At the HSE06+BSE level, Rb3ScCl6 in R-3 shows a binding energy of the lowest direct exciton of 2.329 eV, an energy of the lowest bright exciton of 3.963 eV and a refractive index at 589 nm with excitons of 1.742.
According to r²SCAN, Sc4CaSrO8 in F-43m has an energy of formation of -3.63 eV per atom.